Computed values

- Cs2Ti5O11 (space group C2/m), gap: own, wavelength: 589, thickness: 500: r²SCAN with independent particles and r²SCANh's gap, at 589 nm refractive index at 589 nm, if that lies below the direct gap 2.08, birefringence at 589 nm, if that lies below the direct gap 0.112
- GaCd$_2$AgSe$_2$S$_2$ (space group Cm): HSE06 hybrid DFT calculated band gap 1.0 eV
- Al$_5$Cu$_5$Pr$_2$ (space group Pmmm): r2SCAN meta-GGA bulk modulus 100 GPa
- Sr6Bi3O (space group Cmc21), (131) surface: r²SCAN+rVV10 surface energy 0.5 J/m²
- BeZnO$_2$ (space group I-42d): HSE06 hybrid DFT calculated band gap 4.6 eV
- AlSe (space group R-3m): HSE06+D3 calculated least direct gap 2.93 eV, density 3.67 g/cm³, energy above competing phases 46 meV/atom
- CuAu-ordered Ga$_2$SbAs (space group P-4m2), gap: HSE06, wavelength: 589, thickness: 500: r²SCAN with independent particles and HSE06's gap, where absorption reaches 1 per μm photon energy at which absorption reaches 1 per μm 0.83 eV
- Ti$_6$ON (space group P-31c), (0001) surface plane: r2SCAN meta-GGA surface energy 2.4 J/m²
- cubic SnO$_2$ (space group Pa-3): HSE06 hybrid DFT (remark: or more) least vertical distance from the electrons' band to the next, near its edge, in HSE06 3 eV, least vertical distance from the electrons' band to the next, near its edge, in HSE06, up to 5 eV 5.00 eV
- AlGa$_2$N$_3$ (space group Imm2), (010) surface plane: r²SCAN+rVV10 surface energy 2.3 J/m²
- Bi$_8$Pt$_3$Rh (space group P2/m), (001) surface plane: r²SCAN+rVV10 surface energy 0.9 J/m²
- LaPdIn2 (space group Cmcm): r2SCAN meta-GGA phonon-limited resistivity at 300 K along the best direction in r2SCAN, with any correction for spin-orbit coupling 72.53 μΩ cm
- Hf$_3$NaS$_6$ (space group C2/m), wavelength: 633, thickness: 10: r²SCAN+rVV10 contrast of the reflectance between polarisations at 633 nm 1 points
- Cd2SnSiAs4 (space group I-4): Boltzmann equation in r²SCAN+rVV10 share of the lattice thermal conductivity that is tunnelling between modes at 300 K by the Boltzmann equation in r2SCAN 1.24 %, ratio of the best direction's lattice thermal conductivity to the worst's at 300 K by the Boltzmann equation in r2SCAN 1.10, lattice thermal conductivity in its worst direction at 300 K by the Boltzmann equation in r2SCAN 5.59 W/(m K), mean width of the phonons, as a share of their frequency, at 300 K by the Boltzmann equation in r2SCAN 1.27 %, mean lattice thermal conductivity at 300 K by the Boltzmann equation in r2SCAN 5.96 W/(m K)
- Cu3Au-type Ni$_3$Mn: r²SCAN+DMFT at 600 K with a fixed double counting daylight transmittance of a metal's 10 nm film by DMFT 22 %, paramagnet's gap in DMFT's optics 0.0 eV, weight of the conductivity under 0.5 eV by DMFT, as a share of the bands' 59 %, absorption coefficient at 5000 nm by DMFT 35.9 per μm, reflectance at 5000 nm by DMFT 88 %, solar absorptance of a flat surface by DMFT 31.3 % [observed: band gap 0 eV (ordered fcc, metallic, no gap)]
- BaCr$_2$P$_4$O$_{14}$ (space group P-1): Boltzmann equation in r²SCAN+U (remark: without scattering by spins) ratio of the best direction's lattice thermal conductivity to the worst's at 600 K by the Boltzmann equation in r2SCAN+U 1.13, lattice thermal conductivity in its worst direction at 600 K by the Boltzmann equation in r2SCAN+U 2.30 W/(m K), mean lattice thermal conductivity in r2SCAN+U at 600 K 2.45 W/(m K)
- BeLuGe (space group P-6m2), (11-22) surface plane: r²SCAN+rVV10 work function 4.0 eV
- BiPbO$_2$Br (space group I4mm): ensemble Monte Carlo (on r²SCAN's valleys corrected by HSE06) (remark: still rising where the simulation ends) maximum drift velocity of electrons 1.48 10⁷ cm/s
- MgGa2Te2Se2 (space group C2), temperature: 300: Boltzmann equation in PBEsol mean lattice thermal conductivity at 300 K by the Boltzmann equation in PBEsol 3.56 W/(m K), lattice thermal conductivity in its worst direction at 300 K by the Boltzmann equation in PBEsol 3.13 W/(m K), ratio of the best direction's lattice thermal conductivity to the worst's at 300 K by the Boltzmann equation in PBEsol 1.28, mean width of the phonons, as a share of their frequency, at 300 K by the Boltzmann equation in PBEsol 1.10 %, share of the lattice thermal conductivity that is tunnelling between modes at 300 K by the Boltzmann equation in PBEsol 2.00 %
- Zn$_4$MgTe$_5$ (space group I-4m2), (100) surface plane: r²SCAN+rVV10 surface energy 0.4 J/m²
- AlGaCu$_2$Se$_2$S$_2$ (space group C2): HSE06 hybrid DFT calculated band gap 2.2 eV
- L10 MnGa (space group P4/mmm), double counting: fixed, kelvin: 600, wavelength: 300: r²SCAN+DMFT at 600 K with a fixed double counting, paramagnetic, from the conductivity under 0.5 eV plasma energy of the conductivity under 0.5 eV by DMFT 3.58 eV
- HfNF (space group P2$_1$/c): r2SCAN meta-GGA bulk modulus 157 GPa
- Sr2RuNbO6 (space group I4/m): r2SCAN meta-GGA net magnetic moment 0.1 μB per atom
- Zr5Al2C3 (space group R-3m): r2SCAN meta-GGA formation energy -0.8 eV per atom
- CrCo6Ga5 (space group P-3m1): r2SCAN meta-GGA bulk modulus 189 GPa
- Ca$_4$Tl$_3$O$_9$ (space group C2/m): r2SCAN meta-GGA formation energy -1.9 eV per atom
- TiCaGeO$_5$ (space group C2/c), (100) surface plane: r2SCAN meta-GGA surface energy 0.8 J/m²
- GaAgSiO$_4$ (space group R3c): r2SCAN meta-GGA hydrostatic piezoelectric coefficient 1.5 pC/N, least principal strain coefficient in a field along the polar axis -2.17 pC/N, largest piezoelectric shear coefficient 9.3 pC/N, largest coupling of a shear thickness vibration 5.1 %
- Al$_2$Pt$_5$Y (space group I4/mmm), (112) surface plane: r2SCAN meta-GGA surface energy 1.8 J/m²
- Cs2AgTaTe4 (space group Fddd): r²SCAN+rVV10 shear modulus 5 GPa, Young's modulus 14 GPa
- Hf$_2$O (space group Pnnm): r²SCAN, with independent particles film's extinction coefficient k at 365 nm 1.96, film's refractive index n at 365 nm 2.82